Calculated properties

Ta2Ni2Mg2O9 (space group P-3c1, trigonal), neutral oxygen vacancy, under oxygen-rich conditions by r2SCAN+U → formation energy 6.39 eV
PbGe3Se4 (space group Pm, monoclinic) by DFT-r2SCAN → bulk modulus 24 GPa